## the gas-phase oxidative addition Rh(CH2CHCH2)(CO) + CH3OH → RhH(CH2CHCH2)(CH3O)(CO)
ωB97X-D3(BJ) results
Hirshfeld (stockholder) charge of rhodium in the product: 0.40 e